{"compound": "4H-SiC(0001), with one H on each top Si atom", "system": "etch step (*C)3Si• + CH2F2(g) → (*C)3SiF + CH2F(g) (the dangling bond taking F from CH2F2), 0.98 nm² cell", "method": "HSE06-D3(BJ)//r²SCAN+rVV10", "remark": "not checked against measurements; on the hexagonally stacked one of this polytype's two terraces", "E_ads of the reactant (negative if bound) [eV]": -0.14, "ΔE_rxn with reactants and products at infinite separation [eV]": -1.36, "adsorbed product complex energy with respect to the isolated reactants [eV]": -1.52, "desorption energy E_des of the volatile product [eV]": 0.16}